DFT results

PBEsol gives a 2D sheet of CdSe2Sn (remark: doubtful) a conduction band minimum below the vacuum level of 4.00 eV.

LDA predicts that 4H-CSi (-3.6% biaxial strain in the (0001) plane, other dimensions held) has a reciprocal of the direction-averaged inverse hole effective mass of 0.792 m₀, a ΔE vs. the undeformed cell of 56.58 meV/atom and a mean biaxial stress (tension positive) of -26.64 GPa. In experiments on unstrained CSi (4H, P63mc), the hole mass is 1 m_e (300 K).

PBEsol gives trigonal Hg2ISb [P3m1] an average volume per atom of 32.1 Å3/atom.

r2SCAN gives tetragonal Ba2O6PbZr [P4/mmm] (+2% uniaxial strain along [001]) an average volume per atom of 15.4 Å3/atom.

PBE gives Ba2TiSnO6 [P4/mmm] (-3% biaxial strain in the (110) plane, other dimensions held) a mean biaxial stress (tension positive) of -12.82 GPa.

PBE predicts that rhombohedral BInNP [R3m] has a formation energy from the elements of -0.15 eV per atom.

PBEsol gives hexagonal SZn [P63mc] (+0.8% biaxial strain in the (11-20) plane) an εzz (z normal to the (11-20) plane) of -0.605 %.

PBE gives PtPd2NiSi4 [Pm] (at 6 GPa) an average DOS within approximately ±0.2 eV of the Fermi level of 0.251 states/eV per atom.

PBEsol predicts that trigonal ordered Ga0.75Al0.25As [P3m1] has a theoretical density of 4.888 g/cc, a mean nearest-neighbour (NN) spacing of 2.451 Å, a cell parameter a of 3.996 Å, a lattice parameter c of 26.33 Å and an average distance from the As site to its 4 nearest neighbors of 2.454 Å.

PET-OMAD-S (machine-learned potential) predicts that trigonal CHfN5Zr5 [P3m1] has a bulk modulus B0 of 236 GPa.

rev-vdW-DF2 predicts that tetragonal C3NbTaW [I4mm] has a calculated band gap of 0.00 eV.

PBEsol predicts that rhombohedral Mg5O7Zn2 [R-3m] has a cell parameter a of 2.994 Å, a lattice parameter c of 51.15 Å, a theoretical density of 4.571 g/cc and a mean nearest-neighbour (NN) spacing of 2.106 Å.

AM05 gives defect chalcopyrite Ga2S4Zn [I-4] (+1% biaxial strain in the (001) plane) an electron band mass of 0.23 m₀.

GFN1-xTB (tight binding) predicts that rhombohedral C3Ge4Si3 [R3m] has a lowest optical phonon frequency at Γ (imaginary shown as negative) of -498.2 1/cm.

revTPSS predicts that monoclinic Cd2MgO4Sn [C2/m] (at 12 GPa) has a calculated band gap of 0.00 eV.

LDA gives trigonal ordered PtS0.75Se1.25 [P3m1] an average DOS within approximately ±0.4 eV of the Fermi level of 0.233 states/eV per atom.